DFT results

GGA-PBEsol run on (110)-oriented La5AgIn4 surface in P4/mmm, tetragonal, 5.2 Å thick finished: specific surface energy = 0.81 J/m2
PBEsol+DMFT run on Sc2Fe3Si in P63/mmc, Ge substituting for Si, 1 in 6 finished: largest paramagnetic-state d-shell local moment at long times = 1.173 μB, largest instantaneous d-shell magnetic moment = 2.076 μB
r²SCAN+D3(BJ) run on Ba3SrCa2Pd3Ag3 in C2 finished: average DOS within approximately ±0.4 eV of the Fermi level = 0.472 states/eV per atom, energy of mixing ΔE_mix (reference states: BaSrPdAg and BaCaPdAg, both in space group Amm2) = 1.028 meV/atom
r²SCAN run on Ag8As in I4/mmm, tetragonal finished: average DOS within approximately ±0.2 eV of the Fermi level = 0.272 states/eV per atom
GGA-PBEsol run on Ba2Ca4AlPb in P-1, triclinic finished: formation energy = -0.25 eV/atom
r²SCAN run on Ba8La in I4/mmm, tetragonal, neutral vacancy on the Ba sublattice (next to 10 Ba and 2 La), calculated in a cell of 27 atoms finished: average DOS within approximately ±0.4 eV of the Fermi level = 1.753 states/eV per atom
GAM run on IrGa2 in P-62m, hexagonal finished: average DOS within approximately ±0.2 eV of the Fermi level = 0.322 states/eV per atom
r²SCAN+rVV10 run on BaSrNi2O6 in P-6m2, hexagonal finished: average electron effective mass = 1.42 mₑ
r²SCAN run on (100)-oriented In3N2P surface in Imm2, orthorhombic, 5.6 Å thick finished: specific surface energy = 1.07 J/m2
PBEsol+DMFT run on Co5Pt4, slab cut parallel to the (110) plane, approximately 11 Å thick, {100} in cubic notation finished: largest paramagnetic-state d-shell local moment at long times = 1.538 μB, largest instantaneous d-shell magnetic moment = 1.883 μB, quasiparticle mass enhancement factor m*/m_b = 3.177
MACE-MPA-0 (machine-learned potential) run on SrMg2Au in Cmcm, orthorhombic finished: Hill shear modulus = 18.71 GPa, Hill-averaged Young's modulus = 46.25 GPa, Poisson's ratio (Voigt–Reuss–Hill average) = 0.236, longitudinal sound velocity v_l (polycrystalline) = 3.231 km s⁻¹, v_t (polycrystal) = 1.899 km s⁻¹, θ_D^el = 209.8 K
HSE run on Fe2Co3Ni2, (100) film, about 8 Å thick (on the ordered crystal's own axes), with Cu for the outermost Fe (remark: doubtful) finished: workfunction = 4.31 eV
HSE run on SrAuCuGe2 in I-4m2, (100) surface, 8.7 Å film finished: calculated band gap E_g = 0.00 eV
GGA-PBEsol run on infinite-layer SrCuO2, Bi atom occupying a Cu lattice site, 1 in every 8 substituted (remark: doubtful: the average over energy may be far from the value at the Fermi level itself, and can even change the other way) finished: average DOS within approximately ±0.4 eV of the Fermi level = 0.167 states/eV per atom
r²SCAN run on δ-Al3Ni2 in P-3m1, Pt substituting for Al (6-fold site), 1 in 18 finished: ΔE_sub = 1.36 eV
TM run on purple plague (AuAl2) in Fm-3m, cubic finished: average DOS within approximately ±0.4 eV of the Fermi level = 0.297 states/eV per atom
SevenNet-0 (machine-learned potential) run on BeCd4S5 in I-4, tetragonal finished: Hill shear modulus = 19.60 GPa, Hill-averaged Young's modulus = 52.70 GPa, elastic stiffness c11 = 78.18 GPa, elastic stiffness c12 = 42.92 GPa, elastic stiffness c13 = 48.35 GPa, elastic stiffness c33 = 73.29 GPa
GGA-PBEsol run on Nb12InSb3 in Pmmm, orthorhombic, neutral vacancy on the Nb sublattice (site 3 of 5), calculated in a cell of 32 atoms (remark: doubtful: the average over energy may be far from the value at the Fermi level itself, and can even change the other way) finished: average DOS within approximately ±0.4 eV of the Fermi level = 0.887 states/eV per atom
r²SCAN+D3(BJ) run on WMo2S5Te in Cm, sheet, 1 layer finished: mean nearest-neighbour (NN) spacing = 2.433 Å, thickness d from the bottommost to the topmost atom = 3.547 Å, lattice constant a = 3.229 Å, b lattice parameter = 16.71 Å
r²SCAN run on ZnGeO3 in Pnma, orthorhombic, Cu atom occupying a Zn lattice site, 1 in every 8 substituted finished: ΔE_sub = 2.26 eV
r²SCAN run on Ta3Mo in Immm, orthorhombic, neutral vacancy on the Mo sublattice, in the tantalum-rich limit, using a cell of 36 atoms finished: defect formation energy = 2.96 eV
HSE run on NbRh2Cu in P4/mmm, tetragonal, Li atom occupying a Cu lattice site, 1 in every 8 substituted finished: average DOS within approximately ±0.4 eV of the Fermi level = 0.194 states/eV per atom
DFT-LDA run on IrBiTe in P2_13, cubic, neutral vacancy on the Te sublattice, supercell size: 48 atoms, reference: pure elements (remark: doubtful: it includes the strain energy of another functional's geometry) finished: defect formation energy = 4.17 eV
OFR2 run on MgCd2Y3Cu3 in Amm2, orthorhombic finished: formation energy = -0.30 eV/atom
GGA-PBEsol run on CsRbAgP in Ama2 finished: formation energy = -0.31 eV/atom
HSEsol run on NiAs-type TiS, Sn atom occupying a Ti lattice site, 1 in every 18 substituted finished: average DOS within approximately ±0.4 eV of the Fermi level = 0.414 states/eV per atom
HSE run on UNiO4 in Imma, orthorhombic, neutral vacancy on the U sublattice, calculated in a cell of 24 atoms finished: calculated max. energy gap near E_F = 0.408 eV, calculated energy of the lowest unoccupied state relative to the highest occupied state = 0.000 eV
HSE run on (110)-oriented B1 SrS surface, 10.6 Å thick finished: calculated band gap E_g = 2.87 eV; vs observed: bulk SrS (Fm-3m): band gap = 4.1 eV (298 K)
r²SCAN run on stannite Cu2HgSnSe4 in I-42m, Be substituting for Sn, 1 in 4 finished: ΔE_sub = -0.12 eV
BEEF-vdW run on Ni5PdC2 in C2 (remark: doubtful: it includes the strain energy of another functional's geometry) finished: formation energy = 0.13 eV/atom
r²SCAN run on La2Rh4AuAs3 in P-4m2, tetragonal, neutral vacancy on the As sublattice (4-fold site), calculated in a cell of 30 atoms finished: average DOS within approximately ±0.4 eV of the Fermi level = 0.614 states/eV per atom
DFT-LDA run on CdSnZn2Te4 in I-4, (100) surface, 16.3 Å film finished: electron affinity (EA) = 4.36 eV